First-principles data

We ran rev-vdW-DF2 on the surface reaction CH2CH_ads → C2H2_ads + H_ads on single-crystal Ru(10-15) and found that its C-H distance in the transition state (breaking bond) is 1.41 Å, its magnitude of the transition state's imaginary frequency (rigid slab) is 627 cm-1, its net Bader charge on the adsorbate in the transition state is -0.59 e and its zero-point correction to the forward barrier is -0.05 eV.